When a nanosheet of Ge₂SSe in Pmc2₁, #26 (1L) is calculated with DFT (LDA), the electron affinity is 3.65 eV.